TiAu8 in I4/mmm, #139
functional: HSE06
formation energy: -0.08 eV/atom

LuSc5IrO12 in P1, #1
functional: PBEsol
formation energy: -3.01 eV/atom

InGaAlAs3 in P3m1, #156
functional: LDA
remark: doubtful: it includes the strain energy of another functional's geometry
formation energy: -0.30 eV/atom

Ba4MgZnBi4 in I222, #23
functional: PET-OMat-S (machine-learned potential)
formation energy: -0.75 eV/atom

SrCaPd2CuGe3 in P1, #1
functional: PBEsol
formation energy: -0.62 eV/atom

Ag5Sn in R32, #155
functional: rev-vdW-DF2
formation energy: 0.02 eV/atom

KRuPb2O6 in P21/c, #14
functional: MACE-MPA-0 (machine-learned potential)
remark: doubtful
formation energy: -1.24 eV/atom

LaRh2Zn5 in Immm, #71
functional: PBEsol
formation energy: -0.37 eV/atom

Ca2MgTeS2 in Immm, #71
functional: HSE06
formation energy: -1.78 eV/atom

Ti4NbVSi4 in P4/m, #83
functional: LDA
remark: doubtful: it includes the strain energy of another functional's geometry
formation energy: -0.80 eV/atom

VNi2Al3 in P4/mmm, #123
functional: optB86b-vdW
remark: doubtful: it includes the strain energy of another functional's geometry
formation energy: -0.51 eV/atom

ScNbRuRh in F-43m
functional: SevenNet-0 (machine-learned potential)
formation energy: -0.60 eV/atom

Ge3As2P in C2/m, #12, sheet, 1 layer
functional: PBEsol+D3(BJ)
remark: doubtful: it includes the strain energy of another functional's geometry
formation energy: 0.16 eV/atom

Ta4W3Ir in Pmmm
functional: TPSS
formation energy: -0.23 eV/atom

Li2SiSe2S in Cmc21, #36
functional: r2SCAN
formation energy: -1.06 eV/atom

SrCaSi4 in I-4m2, #119
functional: MACE-MPA-0 (machine-learned potential)
formation energy: -0.36 eV/atom

HfCrSi in Pnma, #62
functional: MACE-MPA-0 (machine-learned potential)
remark: doubtful: it relaxed to a cell whose proportions differ from the given one's by over 8%
formation energy: -0.59 eV/atom

HfTiNi2 in P21/m, #11
functional: r2SCAN
formation energy: -0.45 eV/atom

UAuSn in P63/mmc, #194
functional: r2SCAN
formation energy: -0.35 eV/atom

YAgAl in P-6m2, #187
functional: PBEsol
formation energy: -0.45 eV/atom

Ti4Mo in P21/m, #11
functional: rev-vdW-DF2
remark: doubtful: it includes the strain energy of another functional's geometry
formation energy: 0.00 eV/atom

Ba2ZrTaO6 in Fm-3m, #225
functional: HSE06
formation energy: -3.17 eV/atom

MgCd2HgSe4 in I-42m, #121
functional: LDA
formation energy: -0.63 eV/atom

MgZn3SeSTe2 in C2, #5
functional: PBEsol
formation energy: -0.66 eV/atom

Cd8S3O2SeTe2 in Pmm2, #25
functional: PBEsol
formation energy: -0.55 eV/atom

CoRu3Ni4Si4 in Pm, #6
functional: PBEsol
formation energy: -0.56 eV/atom

Fr2NbBr6 in Fm-3m, #225
functional: r2SCAN+SOC
remark: doubtful: it includes the strain energy of another functional's geometry
formation energy: -1.65 eV/atom

MgTaRh2 in P4/mmm
functional: PBEsol
formation energy: -0.53 eV/atom

CdSn2S3 in Imm2
functional: LDA
remark: doubtful
formation energy: -0.62 eV/atom

LaScTi2O6 in R3, #146
functional: r2SCAN+rVV10
remark: doubtful: it includes the strain energy of another functional's geometry
formation energy: -3.49 eV/atom

Co2AlGa3 in Pn-3m, #224
functional: HSE06
remark: doubtful: it includes the strain energy of another functional's geometry
formation energy: 0.00 eV/atom

Ca2Pd3Si in R-3m
functional: MACE-MPA-0 (machine-learned potential)
formation energy: -0.80 eV/atom